DFT results

With ωB97M-V//ωB97X-D3(BJ), we obtain for gaseous disilazane a vertical ionization potential of 9.76 eV and an adiabatic ionization potential of 9.25 eV.
Calculations on gaseous SnCl2(CO) (name: carbonyldichlorotin) with r²SCAN-D4//ωB97X-D3(BJ) (remark: not checked against measurements) yield a vertical ionization potential of 9.65 eV, an adiabatic ionization potential of 9.28 eV, a vertical first electron affinity of 0.83 eV, an adiabatic EA (anion relaxes to weakly associated fragments) of 1.57 eV and a negative-ion vertical detachment energy (ion made up of loosely held fragments) of 1.84 eV.
Calculations on gaseous Mo(acac) (name: (acetylacetonato)molybdenum) with B2GP-PLYP-D3(BJ)//ωB97X-D3(BJ) (remark: not checked against measurements; a ground state's spin is unsure) yield a vertical ionization potential of 5.68 eV, an adiabatic ionization potential of 5.24 eV, a vertical first electron affinity of 0.35 eV, an adiabatic electron affinity of 0.73 eV and an anion vertical detachment energy of 0.97 eV.
With B2GP-PLYP-D3(BJ)//ωB97X-D3(BJ), we obtain for gaseous HfCl2(OiPr) (name: dichloro(isopropoxo)hafnium) (remark: not checked against measurements) a vertical ionization potential of 7.22 eV, an adiabatic ionization potential of 6.92 eV, a vertical first electron affinity of 0.90 eV, an adiabatic electron affinity of 0.93 eV and an anion vertical detachment energy of 1.03 eV.
With r²SCAN-D4//ωB97X-D3(BJ), we obtain for gaseous TiF2Cl2 (name: dichlorodifluorotitanium) a vertical ionization potential of 11.81 eV.
With B2GP-PLYP-D3(BJ)//ωB97X-D3(BJ), we obtain for gaseous WO (name: tungsten monoxide) (remark: not checked against measurements; a ground state's spin is unsure) a vertical ionization potential of 7.89 eV and an adiabatic ionization potential of 7.88 eV.
Calculations on gaseous TaCl5 (name: tantalum pentachloride) with PBE0-D3(BJ)//ωB97X-D3(BJ) (remark: not checked against measurements) yield a vertical ionization potential of 10.91 eV, an adiabatic ionization potential of 10.12 eV, a vertical first electron affinity of 2.28 eV, an adiabatic electron affinity of 2.50 eV and an anion vertical detachment energy of 2.78 eV.
With ωB97M-V//ωB97X-D3(BJ), we obtain for gaseous Fe(PF3) (name: (trifluorophosphine)iron) (remark: not checked against measurements; a ground state's spin is unsure) a vertical ionization potential of 6.41 eV, an adiabatic ionization potential of 6.29 eV, a vertical first electron affinity of 0.93 eV and an adiabatic electron affinity of 1.08 eV.
Calculations on gaseous WOI2 (name: diiodooxotungsten) with PBE0-D3(BJ)//ωB97X-D3(BJ) (remark: not checked against measurements) yield a vertical ionization potential of 8.28 eV, an adiabatic ionization potential of 8.21 eV and an adiabatic electron affinity of 1.96 eV.
Calculations on gaseous SiH(NH2) (name: amidohydridosilicon) with CCSD(T)//ωB97X-D3(BJ) (remark: not checked against measurements) yield a vertical ionization potential of 8.87 eV and an adiabatic ionization potential of 8.49 eV.
Calculations on gaseous NI2 (name: nitrogen diiodide) with ωB97M-V//ωB97X-D3(BJ) (remark: not checked against measurements; spin-contaminated) yield a vertical ionization potential of 9.00 eV.
Calculations on gaseous furan with PBE0-D3(BJ)//ωB97X-D3(BJ) yield a vertical ionization potential of 8.89 eV and an adiabatic ionization potential of 8.65 eV.
Calculations on gaseous CClBrI2 (name: bromochlorodiiodomethane) with ωB97M-V//ωB97X-D3(BJ) yield a vertical ionization potential of 9.35 eV.
Calculations on gaseous IrH2Cl (name: chlorodihydridoiridium) with r²SCAN-D4//ωB97X-D3(BJ) (remark: not checked against measurements) yield a vertical ionization potential of 9.00 eV, an adiabatic ionization potential of 8.96 eV, a vertical first electron affinity of 1.39 eV, an adiabatic electron affinity of 2.45 eV and an anion vertical detachment energy of 2.73 eV.
With B2GP-PLYP-D3(BJ)//ωB97X-D3(BJ), we obtain for gaseous Ga(SiH3)2 (name: bis(silyl)gallium) (remark: not checked against measurements) a vertical ionization potential of 7.06 eV, an adiabatic ionization potential of 6.14 eV, a vertical first electron affinity of 1.07 eV, an adiabatic electron affinity of 1.80 eV and an anion vertical detachment energy of 2.44 eV.
With PBE0-D3(BJ)//ωB97X-D3(BJ), we obtain for gaseous Rh(cod) (name: (1,5-cyclooctadiene)rhodium) (remark: not checked against measurements) a vertical ionization potential of 6.01 eV and an adiabatic ionization potential of 5.91 eV.